- Ca-doped, O-deficient Pca2_1 Hf0.5Zr0.5O2 with Ca on 3.12% of cation sites and O vacancies on 1.56% (charge-compensating) plus 1.56% (uncompensated) of the O sites, stress-free, one quasi-random Zr16Hf15CaO62 cell, single domain, axis 1 the long one and 3 along the polarization as counted from fluorite: HSE06 hybrid DFT (remark: not checked against measurements) C11 343 GPa, C22 401 GPa, C33 395 GPa, C23 131 GPa, C13 104 GPa, C12 136 GPa
- HfSi2 (hafnium disilicide) (Cmcm), C49 structure, axes c < a < b: RPBE unit cell dimension a 3.704 angstrom, cell length b 14.720 angstrom, lattice constant c 3.676 angstrom
- hexagonal gallium nitride, Li-H pair (Li_Ga–H_i), charge 0, spin 1/2, about Cs symmetry, nucleus: N with 3 Ga at 1.94 to 1.98 Å and 1 Li at 2.12 Å, with the most spin: HSE06 hybrid DFT ¹⁴N Fermi contact hyperfine constant 24.9 MHz, ¹⁴N dipolar HFCC A_dip (A∥ = A_iso + 2A_dip) 35.4 MHz, quadrupolar coupling constant CQ for nitrogen-14 4.37 MHz, nuclear quadrupole coupling asymmetry η 0.05, net spin within the atom's Voronoi cell 0.756 electrons, spin-up minus spin-down s occupation in the atom's PAW sphere 0.019 electrons
- the aqueous cleavage of the Si-O bond of SiF-O at a bridgehead of the cage Si(OSiH2O)3SiH (a cluster model of SiO2) by HF2⁻, 3 further explicit waters, etchant at 1 mol/L, an alternative to the lowest path found, associative path: ωB97M-V/SMD//B3LYP-D4 (remark: this method missed its lab check) Gibbs free energy of activation ΔG‡ at 25 °C for the greatest climb from the reactants or any previously reached minimum 42.2 kJ/mol
- zinc-blende-type ZnO alloyed with Ga, with cation-site fractions of 12.5% Ga and 6.25% compensating vacancies, stress-free, one quasi-random Zn39Ga6O48 cell: r2SCAN meta-GGA (remark: the same calculation in HSE06 missed its lab check) computed band gap Eg (counting any defect levels) 1.1 eV
- V_O near the a-Hf0.5Zr0.5O2/a-SiO2 interface, 0.3 Å into the amorphous Hf0.5Zr0.5O2 from interface 1, total charge 0, reaction: the O vacancy + H2 → 2 H on its cations: HISS (remark: one path at one site in one model; the H2 is bound to the site; the reactants have a lower arrangement; not checked against measurements) relative energy of the initial state (zero: separated neutral site and H2 gas molecule) 0.52 eV
- excess nitrogen atom in a-Mo2C, in one cell, at the most stable site, with nearby atoms Mo 1.98, Mo 2.00, Mo 2.10, Mo 2.11, Mo 2.20 Å away, without zero-point energy: r2SCAN meta-GGA (remark: not checked against measurements; a learned potential made the glass) energy change per atom on dissolving from N2 gas into the most stable site -1.13 eV
- β-Si3N4(0001) with 6.0 OH and 6.0 NH per nm², O atom (bonded to C and Al; accepting 2 H bonds from O) of intact adsorbed AlMe2(OiPr), coverage 0.67 per nm²: HSE06 ΔSCF on r2SCAN+rVV10 geometries (remark: its lab check passed, but had no case like this; the surface is metastable, as it has a lower form) O 1s BE (vs. E_vac of the adsorbate-free surface, one-point calibration to experiment) 536.66 eV
- the reaction Ti(CH3)2Cp2(g) + 2/3 Si3H8(g) → TiSi2(s) + 2 CpH(g) + 1/2 C2H4(g) + 5/3 H2(g) + CH4(g): rev-vdW-DF2 (remark: this method missed its lab check, putting depositions too far uphill) E_elec(products) − E_elec(reactants) -0.46 eV, reaction free energy at 200 °C with each gas at 1 bar -2.57 eV, reaction free energy at 300 °C with each gas at 1 bar -3.00 eV, reaction free energy at 400 °C with each gas at 1 bar -3.42 eV
- SiO2 on (11-20)-oriented SiC (4H polytype), C atom (bonded to 4 Si at 1.85 to 1.94 Å; 3.1 Å from the defect's centre; 3.8 Å into the 4H-SiC from the interface) at a C vacancy (charge +2; 6.9 Å into the 4H-SiC from the interface) in a stack: r2SCAN ΔSCF on HSE06 geometries (remark: atoms' shifts narrowly missed their lab check; one small model of the interface) EB(C 1s) − ⟨EB⟩(C 1s inside defect-free 4H-SiC) 1.01 eV
- amorphous Ga2O3, Ga atom (bonded to 5 O; to 4 O without the defect; 3.43 Å from the defect) at an O vacancy (charge +2; the missing O was bonded to 3 Ga; nearest metals Ga at 1.9 Å, Ga at 1.9 Å, Ga at 2.0 Å, Ga at 3.1 Å and Ga at 3.2 Å): LAK on r2SCAN geometries (remark: such values missed their lab check; a learned potential made the glass) ⁷¹Ga quadrupole coupling constant (C_Q) 14.8 MHz
- SiO2 on Si(001) (model 4), Si dangling bond (backed by three Si, a centre of the Pb family) near the interface, 1.3 Å into the Si from interface 1, total charge 0, reaction: Si• + H2 → Si-H + H: HISS (remark: one path at one site in one model; the same calculation in HSE06 missed its lab check) reaction energy at infinite separation of reactants and products 1.04 eV
- α-cristobalite SiO2(101) surface with 4.9 single silanol groups per nm², band of the O-H stretch of OH bonded to Si (one mode per cell) at the reacting site before the step O-SiMe3* + AlMe2(OiPr) → O-AlMe(OiPr)* + SiMe4 (earlier: SiMe3(NMe2) binds at O-H and loses NMe2 as HNMe2), 1.6 nm² cell: DFT (PBEsol) (remark: not checked against measurements; rough, from few k-points) sum of the two in-plane components of the infrared intensity per cell 250 km/mol
- bare Cu2O(111), Si atom (in Cl4Si2; bonded to 2 Cl and Si, and to O of the surface; one of 2 alike) of reacted Si2Cl6 (split into Cl4Si2 (on Cu and O) and 2 × Cl (on Cu)), coverage 0.81 per nm²: r2SCAN ΔSCF on r2SCAN+rVV10 geometries (remark: not checked against measurements; another termination may be more stable; the surface is metastable, as it has a lower form; other products may be lower; less sure, as electrons probably drifted into a level that the hole pulls down) ΔBE(Si 2p3/2) vs. Si bonded to 3 Cl and Si in Si2Cl6(g) -2.10 eV, final-state contribution to the Si 2p3/2 core-level shift relative to Si bonded to 3 Cl and Si in gas-phase Si2Cl6 -1.61 eV
- bare Ag(111), ordered monolayer of the alkyne C6H10 (R-C≡CH → RCC* + ½ H2, R = butyl), 4.63 molecules per nm², 1 per cell: BEEF-vdW on rev-vdW-DF2 geometries (remark: not checked against measurements) monolayer formation energy per molecule from the uncoated substrate and the vapor (negative values favorable) 0.08 eV, Φ_bare 4.64 eV
- gas-phase dissociation InCl2(iPr-amd)⁺ → InCl(iPr-amd)⁺ + Cl, iPr-amd: N,N'-diisopropylacetamidinato: ωB97M-V//ωB97X-D3(BJ) (remark: not checked against measurements) energy of dissociation at 0 K 2.43 eV
- reaction H2* → 2 H* on Al-terminated γ-TiAl(110) precovered with 7.3 I per nm², 1.37 nm² cell: r2SCAN+rVV10//rev-vdW-DF2 (remark: the same calculation in rev-vdW-DF2 missed its lab check on clean surfaces' barriers; the surface itself rearranges; counts from the reactant's rearranged layer; the search may have missed a lower arrangement of the layer; may include a further rebuilding of the surface; the saddle is mainly another motion than the bond's breaking; the slab's lower magnetic state isn't used; it binds differently on the clean surface) TS energy shift, covered minus clean surface, gas-referenced -0.08 eV
- amorphous ternary oxide containing indium and zinc in a mole ratio of 1 to 5, O atom (neighbours Zn at 1.97 Å (which has 4 O), Zn at 2.01 Å (4 O), Zn at 2.02 Å (3 O), Zn at 2.06 Å (5 O); 2.65 Å from the defect) at an O vacancy holding one H (charge -1; as H on metal; the missing O was bonded to 1 In and 3 Zn; nearest metals Zn at 1.8 Å, Zn at 2.0 Å, Zn at 2.2 Å, In at 2.7 Å and Zn at 3.0 Å): LAK ΔSCF on r2SCAN geometries (remark: not checked against measurements; a learned potential made the glass; it may ionize in a larger cell; metals trap two of the electrons, and in HSE06 such forms are almost never as stable as charge +1; includes a lasting rearrangement of the glass; without the cell's charged background, about 0.2 eV higher per unit of positive charge) core-electron binding energy shift ΔCEBE of O 1s from the O mean in the defect-free film 0.07 eV
- TaCl5 adsorbed on bare GaAs(110), coverage 0.74 per nm², intact: RPBE-D3//r2SCAN+rVV10 (remark: the same calculation in r2SCAN+rVV10 missed its lab check) adsorption energy, negative when adsorption is favourable -1.37 eV
- interstitial-type O defect near the boundary of non-crystalline HfO2 on non-crystalline InGaZn4O7, 2.4 Å into the amorphous HfO2 from interface 1, bonded to 3 Hf + 1 O at charge +2, bonded to 4 Hf at charge -2: r2SCAN meta-GGA (remark: one site in one model; includes a wider rearrangement of the stack; the defect moves or rebonds away from this site; not converged with the cell's size; the same calculation in HSE06 missed its lab check) effective correlation energy U_eff at charge state -1 -1.29 eV
- aqueous Si–H oxidation of SiF3-H with ClO⁻ as the oxidizing agent, 3 further explicit waters, etchant at 1 mol/L, multistep oxidation: DLPNO-CCSD(T)/CBS//B3LYP-D4 plus ωB97M-V/SMD solvation (remark: this method missed its lab check; only the oxidant's O transfer was searched, and its Cl transfer may be much faster) Gibbs free energy barrier at 25 °C (largest rise from the reactants or any preceding minimum, including off-path minima) 64.8 kJ/mol, base-10 logarithm of the per-bond Eyring rate in s⁻¹ at 25 °C and an etchant concentration of 1 mol L⁻¹ 1.4
- cubic yttrium oxide, Ge-for-Y substitution (Ge_Y), charge 0, spin 1/2, on the Y site with 6 O at a mean 2.28 Å, about C3 symmetry, nucleus: Y with 6 O at 2.26 to 2.31 Å, 5.17 Å from the atom with the most spin, mean of 3 alike: HSE06 hybrid DFT (remark: this charge is never the stable one; the isotropic part lacks core polarization) A_iso(⁸⁹Y) -0.52 MHz, Y-89 axial HFCC b (A∥ = a_iso + 2b) -0.03 MHz
- polar orthorhombic HfO2 (S.G. 29, Pca21), 3.12% O site vacancies, uncompensated, (111) film at +2% biaxial strain, Hf32O62 cell, uniform polarization reversal with the polar and spacer layers swapping roles: r2SCAN meta-GGA (remark: the same calculation in r2SCAN+rVV10 missed its lab check; another path to the same state is lower; real films switch at far lower fields) Ec (intrinsic, max. path slope, forward) 12.8 MV/cm, intrinsic coercive field from max. dE/dP along the path, backward switching 10.2 MV/cm
- the gas-phase dissociative ionization e⁻ + Zr(NMe2)2(OH) → Zr(NMe2)(OH) + NMe2⁺ (rearranged) + 2 e⁻: PBE0-D3(BJ)//ωB97X-D3(BJ) (remark: not checked against measurements; a ground state's spin is unsure) thermochemical reaction threshold ΔE(0 K) 9.80 eV
- a single Ge adatom on Cu(111): RPBE (remark: the same calculation in r2SCAN+rVV10 missed its lab check on barriers) lowest hopping diffusion barrier 0.061 eV
- clean m-HfO2(-111), surface Hf atom (bonded to 6 O, and to N of the adsorbate; 0.9 Å below the adsorbate-free surface's top heavy atom; one of 2 alike) beside the adsorbed product of the step SiH(NMe2)3 → SiH(NMe2)2* + NMe2*, coverage 0.76 per nm²: r2SCAN+rVV10 (remark: the product may have lower forms) shortest Hf–O bond 2.03 angstrom, length of the longest hafnium–oxygen bond 2.28 angstrom, Hf–N(ads) bond length 2.43 angstrom
- the gas-phase ligand exchange AlH(CH3)2 + Si(CH3)3(N(CH3)2) → AlH(N(CH3)2)(CH3) + Si(CH3)4: PW6B95-D3(BJ)//ωB97X-D3(BJ) (remark: not checked against measurements) heat of reaction ΔH at 298 K -44.7 kJ/mol
- AlH3(N(CH3)3) adsorbed on Al/Ni-terminated NiAl(110) precovered with 3.0 Me-amd per nm², 1.64 nm² cell, Me-amd: N,N'-dimethylacetamidinate: rev-vdW-DF2 (remark: this method missed its lab check on clean surfaces) surface binding energy of the adsorbate, Eb (negative if bound) -0.41 eV
- amorphous indium gallium zinc oxide with an atomic ratio of In:Ga:Zn = 5:1:6, O atom (bonded to 3 In and 1 Zn; 3.18 Å from the defect) at an O vacancy holding one H (charge +1; as H on metal; the missing O was bonded to 3 In; nearest metals In at 2.1 Å, In at 2.3 Å, In at 2.5 Å, Zn at 3.4 Å and In at 3.5 Å): LAK on r2SCAN geometries (remark: such values missed their lab check; a learned potential made the glass) nuclear quadrupole coupling constant C_Q of ¹⁷O 3.06 MHz
- gaseous Ta(NtBu)(NEt2)2, name: (tert-butylimido)bis(diethylamido)tantalum: binary-encounter-Bethe (BEB) theory on G0W0 levels//ωB97X-D3(BJ) (remark: not checked against measurements) total electron ionization cross section at 50 eV 47.7 Å², total electron ionization cross section at 70 eV 49.9 Å², total electron ionization cross section at 100 eV 48.2 Å², total electron ionization cross section at 200 eV 37.8 Å², total electron ionization cross section at 500 eV 21.9 Å², total electron ionization cross section at 1000 eV 13.2 Å²
- the aqueous cleavage of the Si-O bond of Si(OSiH3)F2-OSiH3 (a cluster model of SiO2) by F⁻, 1 further explicit water, etchant at 1 mol/L, associative path: PBE0-D3(BJ)/SMD//B3LYP-D4 (remark: this method missed its lab check; in ωB97M-V/SMD it lies below a neighboring minimum, so is no barrier from that side; with so few waters the separated reactants lie too high, so the etchant seems too reactive) Gibbs free energy of TS2 (Si–O bond formation) relative to the separated reactants at 25 °C -13.0 kJ/mol
- wurtzite zinc oxide, In-vacancy pair (In_Zn–Va_Zn), net spin 2 μB at charge +1 and 1 μB at charge 0: r2SCAN + one-dimensional multiphonon theory with HSE06 coupling (remark: one charge would lose its carrier to a band; depends on the cell's size; from an extrapolated curve; other routes probably dominate; such values missed their lab check badly, and real capture can be far faster) direct NMP electron capture cross section, 300 K, charge state +1 5.9e-24 cm²